Calculations on a surface N atom (bonded to 3 Al, and to C of the adsorbate; level with the adsorbate-free surface's top heavy atom; one of 2 alike) beside reacted hexafluoroacetylacetone (enol) (split into C5H2F5O2 (on Al and N) and F (on Al)) on bare AlN(10-10) (coverage 1.08 per nm²) with r2SCAN+rVV10 (remark: other products may be lower) yield a N-Al bond length (min) of 1.86 angstrom, a maximum N–Al bond length of 1.96 angstrom and a N(surface)-C(adsorbate) bond distance of 1.46 angstrom.